Calculated properties

HSE06 + SOC run on MgCdSn2As4 (magnesium cadmium tin arsenide) (I-4, no. 82) finished: intrinsic a-axis conductivity normalised by the relaxation time τ at 600 K = 0.0012 ×10¹⁸ per Ω m s, intrinsic a-axis conductivity normalised by the relaxation time τ at 900 K = 0.032 ×10¹⁸ per Ω m s, intrinsic σ/τ along c at 600 K = 0.0012 ×10¹⁸ per Ω m s, intrinsic σ/τ along c at 900 K = 0.032 ×10¹⁸ per Ω m s